Calculated properties

## HgCd4S5(010) (space group Imm2, #44), 10.3 Å thick layer
WC results
IP: 5.8 eV